We ran DFT (PBEsol) on V₂CuC (space group R-3m) and found that its mean atomic volume is 11.1 Å3/atom. When ordered Sn₀.₅Ge₀.₅ (space group C2/m) (under 2 GPa) is calculated with r2SCAN meta-GGA, the unit-cell edge length a is 14.14 Å, the cell parameter along the b axis is 4.286 Å, the unit-cell parameter c is 7.435 Å, the crystal density is 5.722 g cm⁻³ and the avg. NN distance rNN is 2.534 Å. When Ca₆GeO₈ (space group Fm-3m) is calculated with HSE06 hybrid DFT, the mean atomic volume is 13.9 Å3/atom. When NbZrCN (space group R3m) is calculated with rev-vdW-DF2, the mean atomic volume is 11.7 Å3/atom.